compound & space group & case & theory & θ_D^el [K] & experimental value \\
\hline
copper gallium telluride (CuGaTe2) & R3m, No. 160 & - & PET-MAD-S 1.6 (machine-learned potential) & 217.3 & CuGaTe2 (chalcopyrite, I-42d): Debye temperature = 183 K \\
CoCdSe2 & Cm, No. 8 & - & MACE-MPA-0 (machine-learned potential) & 151.5 & - \\
Bi2NiAu & P-3m1, No. 164 & - & vdW-DF-C09 & 175.1 & - \\
SnGeSi6 & R3m, No. 160 & - & PW91 & 460.5 & - \\
WN & P-6m2 & on the lattice of TaN & DFT-PBE & 437.6 & - \\
SrBiO2I & Cmcm & - & DFT-PBEsol & 216.7 & - \\
ZnGaAlSe4 & I-4 & - & DFT (LDA) & 279.9 & - \\
hcp aluminum & - & - & DFT-PBE & 364.1 & Al (Fm-3m): Debye temperature = 395 K (approximate value) \\
GaAl3As4 & P3m1, No. 156 & - & DFT-PBEsol & 360.7 & - \\
TaW & Cmmm & - & PET-MAD-S 1.6 (machine-learned potential) & 257.9 & - \\
BiLiCa & P4/nmm, No. 129 & - & DFT-PBEsol & 237.1 & - \\
GaAl5As6 & P31m, No. 157 & - & DFT-r2SCAN & 389.2 & - \\
Cd5S3Se2 & I-4m2, No. 119 & - & DFT-PBEsol & 202.4 & - \\
MnMgF4 & Cmmm, No. 65 & - & DFT-PBEsol & 464.6 & - \\
SrCaZr2O6 & Cmmm & - & rigid-ion Morse (force field) & 619.2 & - \\
AlTiC2 & P4/mmm, No. 123 & - & DFT-PBEsol & 811.4 & - \\